Computed values

crystal, system, theory, remark, reaction threshold energy from thermochemistry at 0 K [eV]
gas-phase ion-pair formation e⁻ + Cu(acac)(py) → Cu(py)⁺ + acac⁻ + e⁻, "acac: acetylacetonato, py: pyridine", ωB97M-V//ωB97X-D3(BJ), not checked against measurements, 6.74
gas-phase ion-pair formation e⁻ + Fe(CO)4(NMe3) → Fe(CO)4⁻ + NMe3⁺ + e⁻, -, ωB97M-V//ωB97X-D3(BJ), not checked against measurements; the double hybrid and the other functionals disagree, 6.83
gas-phase ion-pair formation e⁻ + TiCl3(dmae) → TiCl3⁻ + dmae⁺ (rearranged) + e⁻, dmae: 2-dimethylaminoethoxo, PBE0-D3(BJ)//ωB97X-D3(BJ), not checked against measurements, 7.04
"gas-phase electron-impact dissociative ionization of Fe(CO)3·py to neutral Fe(CO)3 + pyridine⁺, with 2 electrons outgoing", py: pyridine, ωB97M-V//ωB97X-D3(BJ), not checked against measurements, 10.43
the gas-phase dissociative electron attachment e⁻ + Co(EtCp)(OH) → Co(EtCp) + OH⁻, -, B2GP-PLYP-D3(BJ)//ωB97X-D3(BJ), not checked against measurements, 2.20
gas-phase dissociative ionization e⁻ + Sc(NH2)(OEt)2 → Sc(OEt)2 + NH2⁺ + 2 e⁻, -, ωB97M-V//ωB97X-D3(BJ), not checked against measurements, 15.37
the gas-phase dissociative electron attachment e⁻ + Zr(NMe2)3(O2CH) → Zr(NMe2)2(O2CH)⁻ + NMe2, -, ωB97M-V//ωB97X-D3(BJ), not checked against measurements, 3.54
gas-phase dissociative ionization e⁻ + Ru(NMe2)3 → Ru(NMe2)2 + NMe2⁺ (rearranged) + 2 e⁻, -, PBE0-D3(BJ)//ωB97X-D3(BJ), not checked against measurements, 8.87
gas-phase dissociative ionization e⁻ + AlCl2(OPh) → AlCl2 + OPh⁺ + 2 e⁻, -, CCSD(T)//ωB97X-D3(BJ), not checked against measurements, 12.75
gas-phase dissociative ionization e⁻ + TaCl(NMe2) → TaCl + NMe2⁺ (rearranged) + 2 e⁻, -, r2SCAN-D4//ωB97X-D3(BJ), not checked against measurements; a ground state's spin is unsure, 10.43
gas-phase dissociative ionization e⁻ + Si(NMe2)2(OH) → Si(NMe2)(OH) + NMe2⁺ (rearranged) + 2 e⁻, -, PBE0-D3(BJ)//ωB97X-D3(BJ), not checked against measurements, 7.79
the gas-phase dissociative ionization e⁻ + Ru(acac)2(cod) → Ru(acac)(cod) + acac⁺ (rearranged) + 2 e⁻, "acac: acetylacetonato, cod: 1,5-cyclooctadiene", r2SCAN-D4//ωB97X-D3(BJ), not checked against measurements, 11.40